Computed values

| Compound | Space group | System | Method | Remark | Result |
|---|---|---|---|---|---|
| La₄GeAsTe₂ | P2/m | -0.5% biaxial strain parallel to (010) | DFT-HSE06 | - | cell volume per atom 32 A^3/atom |
| Rh₃Pt₂Ni | P3m1 | - | DFT-HSE06 | not the ground state | magnetic moment per atom 1.0 μ_B/atom |
| IrO₃ | R3̄c | - | DFT-r2SCAN | - | cell volume per atom 11 A^3/atom |
| Pb2SeS | P4/mmm | +0.75% biaxial strain in the (001) plane | DFT-r2SCAN | - | unit-cell edge length a 4.333 angstrom; unit cell dimension c 6.067 angstrom; D_calc 7.658 g cm⁻³; mean distance to the closest neighbouring atom 3.034 angstrom; shortest center-to-vertex distance in the S coordination polyhedron 3.034 angstrom; largest S–ligand distance in the first coordination shell 3.064 angstrom |
| ScAuGa | P6̄m2 | - | PET-MAD-S 1.6 (machine-learned potential) | - | cell volume per atom 19 A^3/atom |
| Ge₅C₇ | Cm | -3.6% biaxial strain parallel to (001), zero out-of-plane strain | DFT (LDA) | - | DOS within ~0.4 eV of E_F 0.162 states/eV per atom; avg. in-plane stress (+ = tension) -19.77 GPa |
| BaSeP₂O₈ | C2/m | -4.5% biaxial strain parallel to (001) | DFT-PBEsol | - | computed band gap 2.7 eV |
| LaInGa | P6₃/mmc | - | PET-OMAD-S (machine-learned potential) | - | Voigt–Reuss–Hill shear modulus 27.29 GPa; VRH Young's modulus 70.10 GPa; elastic stiffness constant C11 108.5 GPa; elastic stiffness constant C12 44.29 GPa; elastic stiffness constant C13 45.67 GPa; elastic stiffness constant C33 48.95 GPa |
| SrSn₃Ti₄O₁₂ | Amm2 | - | DFT-HSE06 | - | computed band gap 2.4 eV |
| PbHg2S2Se | C2 | - | DFT-HSE06 | - | computed smallest direct gap 2.270 eV |
| SrGeCl₆ | R3̄m | - | DFT-HSE06 | doubtful: it relaxed to a cell whose proportions differ from the given one's by over 8% | cell volume per atom 34 A^3/atom |
| V7Rh | Im-3m | - | DFT-HSE06 | - | E_form -0.2 eV atom⁻¹ |
| Nb₂VNi | Ama2 | ε_[010] = -1.6%, uniaxial | DFT-PBEsol | - | cell volume per atom 15 A^3/atom |
| Y4FeRuCo2 | Pm | +0.75% biaxial strain in the (010) plane | MACE-MPA-0 (machine-learned potential) | - | E_strain 0.794 meV atom⁻¹; avg. in-plane stress (+ = tension) 0.797 GPa |
| YMoN2 | R-3m | - | SCAN+rVV10 | - | DOS within ~0.2 eV of E_F 0.393 states/eV per atom; average Fermi velocity 4.230 10⁵ m/s |
| CS₂ | Pbcn | at a pressure of 1.5 GPa | rVV10 | - | cell volume per atom 22 A^3/atom |
| Lu₃TlC | Pm3̄m | - | PET-OMat-S (machine-learned potential) | - | cell volume per atom 22 A^3/atom |
| Rb₂Sc₂Sb₂S | I4/mmm | - | DFT-r2SCAN | - | cell volume per atom 32 A^3/atom |
| ordered Ba₁.₅Ca₀.₅Ag₂SeTeF₂ | I4mm | - | SevenNet-l3i5 (machine-learned potential) | - | E_form -2.0 eV atom⁻¹ |
| LaLiIn5 | P4/mmm | - | DFT-r2SCAN | - | cell volume per atom 25 A^3/atom |
| C22H14N2 | P21/c | at 6 GPa | HISS | - | computed band gap 2.7 eV |
| Mn₃P | P6₃22 | - | DFT-r2SCAN | not the ground state | DOS within ~0.2 eV of E_F 0.463 states/eV per atom; spin polarisation near the Fermi level -45.67 %; maximum local spin moment 3.188 μB |
| C7H7Cl2CuN7 | P-1 | at 1.5 GPa | DFT (LDA) | - | magnetic moment per atom 0.0 μ_B/atom |
| V₂Pt₃ | Immm | - | BEEF-vdW | - | DOS within ~0.2 eV of E_F 0.904 states/eV per atom |